DFT results

compound & space group & method & formation energy referenced to the Pna21 phases of LiGaO$_2$ and LiAlO$_2$ [meV atom⁻¹] \\
\hline
Li2AlGaO4 & Pc & DFT-PBEsol & 2.732 \\